Computed values

r2SCAN+rVV10 gives a surface Si atom (bonded to 3 Co and 2 Si, and to Cl and Mo of the adsorbate; 0.1 Å above the adsorbate-free surface's top heavy atom) beside reacted MoCl5 (split into Cl3Mo (on Co and Si), Cl (on Co and Si) and Cl (on Si)) on Si-terminated bare CoSi₂(111) surface (outermost trilayer Si-Co-Si) (θ = 0.91 nm⁻²) (remark: other products may be lower) a shortest bond length Si-Co of 2.19 Å, a longest bond length Si-Co of 2.39 Å, a shortest bond length Si-Si of 2.57 Å, a longest bond length Si-Si of 2.58 Å, a bond length Si-Cl (to the adsorbate) of 2.20 Å and a bond length Si-Mo (to the adsorbate) of 2.41 Å.